{"formula": "Ca2RuPtO6", "sg": "C2/m", "xc": "PBEsol+DMFT", "largest lasting moment of a d shell in the paramagnet [μB]": 1.673, "largest instantaneous moment of a d shell [μB]": 2.049}
{"formula": "Co2Pt7", "sg": "Fmmm", "xc": "PBEsol+DMFT", "largest lasting moment of a d shell in the paramagnet [μB]": 1.583, "largest instantaneous moment of a d shell [μB]": 1.918, "mass enhancement of the quasiparticles": 2.569}
{"formula": "Mn3Ge", "sg": "Pm-3m", "case": "+3% shear strain between [001] and [110]", "xc": "PBEsol+DMFT", "largest lasting moment of a d shell in the paramagnet [μB]": 1.933, "largest instantaneous moment of a d shell [μB]": 2.613}
{"formula": "TiRhCoTl", "sg": "I-4m2", "case": "at the lattice parameters of TiRhCoCd", "xc": "PBEsol+DMFT", "largest lasting moment of a d shell in the paramagnet [μB]": 0.651, "largest instantaneous moment of a d shell [μB]": 1.562, "mass enhancement of the quasiparticles": 1.874}
{"formula": "Co2Ag3Cu3", "sg": "Amm2", "case": "applied [010]–[001] shear of +1.5%", "xc": "PBEsol+DMFT", "largest lasting moment of a d shell in the paramagnet [μB]": 1.311, "largest instantaneous moment of a d shell [μB]": 1.715, "mass enhancement of the quasiparticles": 3.679}
{"formula": "Ru2CoNiAl4", "sg": "P4mm", "xc": "PBEsol+DMFT", "largest lasting moment of a d shell in the paramagnet [μB]": 0.172, "largest instantaneous moment of a d shell [μB]": 1.367, "mass enhancement of the quasiparticles": 1.225}
{"formula": "CrPt2", "sg": "Cm", "xc": "PBEsol+DMFT", "largest lasting moment of a d shell in the paramagnet [μB]": 2.752, "largest instantaneous moment of a d shell [μB]": 3.241}
{"formula": "RuInO4", "sg": "P21/c", "case": "ε_biax = +3% in the (001) plane", "xc": "PBEsol+DMFT", "largest lasting moment of a d shell in the paramagnet [μB]": 2.314, "largest instantaneous moment of a d shell [μB]": 2.649}
{"formula": "MoFe2Pt3", "sg": "P4/mmm", "case": "-2.4% (001) biaxial strain, out-of-plane dimension fixed", "xc": "PBEsol+DMFT", "largest lasting moment of a d shell in the paramagnet [μB]": 2.344, "largest instantaneous moment of a d shell [μB]": 2.658}
{"formula": "Cr3Pt5", "sg": "P4/mmm", "case": "at the lattice parameters of V3Pt5", "xc": "PBEsol+DMFT", "largest lasting moment of a d shell in the paramagnet [μB]": 3.088, "largest instantaneous moment of a d shell [μB]": 3.447}
{"formula": "FePtO3", "sg": "R-3", "xc": "PBEsol+DMFT", "remark": "not the ground state", "largest lasting moment of a d shell in the paramagnet [μB]": 3.806, "largest instantaneous moment of a d shell [μB]": 3.845}
{"formula": "WC-type NbN", "xc": "PBEsol+DMFT", "largest lasting moment of a d shell in the paramagnet [μB]": 0.031, "largest instantaneous moment of a d shell [μB]": 1.567}